Simulation summary

HISS gives substitutional C on the O site plus added F near the a-SiO$_2$/a-InGaZnO$_4$ heterointerface (interface model 2) (at a depth of 3.7 Å in amorphous InGaZnO$_4$ from interface 1) (remark: one site in one model; the glass itself may hold the carrier; includes a wider rearrangement of the stack; an unsure charge correction; the same calculation in HSE06 missed its lab check) an E(+5/+3) − E$_V$, with E$_V$ of amorphous InGaZnO$_4$ of 3.25 eV.